[r²SCAN] orthorhombic WMo2Ni3Pd3(112) surface in Pmmn, no. 59, no spin: workfunction = 4.7 eV